HSE06+BSE gives PbMgAsO4F (C2/c) a binding energy of the first direct exciton of 0.732 eV and a refractive index at λ = 589 nm from the Bethe–Salpeter equation of 2.068.
LDA gives Sr3PdCu (P21/m) (remark: doubtful: it includes the strain energy of another functional's geometry) an E_f of -0.22 eV atom⁻¹.
DD-r2SCANH predicts that CsH4AlO2F4 (C2/c) has a calculated maximum gap around the Fermi energy of 12.12 eV and a calculated energy gap between occupied and unoccupied states of 12.12 eV.
HSE predicts that the (010) surface of Sc3NiCu2 (Cmmm) (20.2 Å film) has a density of states within about 0.2 eV of the Fermi energy of 0.571 states/eV per atom.
r²SCAN predicts that V_Se (q = 0) (next to 1 As) in a sheet of AsSe2 (periodic cell with 30 atoms) has a distance between the outermost atomic planes of 3.413 Å and a maximum host-atom displacement of 0.633 Å.
r2SCAN+D3(BJ)-ATM predicts that Lu2Cu2In (100) (P4/mbm) (film 10.9 angstroms in thickness) has a WF of 3.36 eV.
OFR2 gives TaCoAl2 (P4/mmm) (remark: doubtful: it includes the strain energy of another functional's geometry) an E_f of -0.44 eV atom⁻¹.
r²SCAN gives MgCu2SiS2Se2 (110) (Fmm2) (film 5.5 angstroms in thickness) an E_vac − E_VBM of 5.97 eV.
GGA-PBEsol predicts that the (110) facet of plutonium diantimonide (PuSb2) (Cmce) (film 6.5 angstroms in thickness) has a WF of 3.97 eV.
r²SCAN predicts that Mg_Cu (q = 0) in MgH6Cu3O6Cl2 (P-3m1) (36-atom host supercell, chemical potentials taken from the elemental phases) has a defect formation enthalpy ΔHf of -4.46 eV.
GGA-PBEsol gives Pd8Zn2Sb (110) (C2/m) (film 7.7 angstroms in thickness) a WF of 4.62 eV.
LDA predicts that TiMoC (R3m) has a density of states within about 0.4 eV of the Fermi energy of 0.749 states/eV per atom.
vdW-DF3-opt1 gives bcc vanadium a density of states within about 0.4 eV of the Fermi energy of 1.644 states/eV per atom.
LDA gives CsZnBr3 (C2/m) (remark: doubtful: it relaxed to a cell whose proportions differ from the given one's by over 8%) an electron band mass of 0.31 mₑ.
HSE predicts that Pt12HfIn7 (P-6m2) (near configuration) (remark: doubtful: it includes the strain energy of another functional's geometry) has a defect pairing energy (negative when pairing is favourable) of -0.164 eV.
rVV10 gives a two-dimensional (2D) nanosheet of WMoSeTe3 (Pmn21) (1 layer thick) a harmonic mean of the directional hole effective masses of 0.593 mₑ.